We ran GGA-PBEsol on Ca3Ir4Ge4 (I-43m) and found that its bulk modulus B is 132 GPa.